{"formula": "β-zinc pyrovanadate", "case": "shear strain of +5.4% between the [010] and [100] directions", "xc": "GGA-PBEsol", "remark": "doubtful: it relaxed to a cell whose proportions differ from the given one's by over 8%", "electron effective mass [m_e]": 1.38}